Calculated properties

[r2SCAN+U] BaNdMn2O5 [No. 123]: mean net atomic charge of Ba from Bader analysis = 1.57 e, mean net atomic charge of Nd from Bader analysis = 2.19 e, mean net atomic charge of Mn from Bader analysis = 1.57 e, mean net atomic charge of O from Bader analysis = -1.38 e